formula  symmetry  method  volume [Å³ per atom]
K6CdTe4  P63mc, #186  PET-MAD-S 1.6 (machine-learned potential)  40.1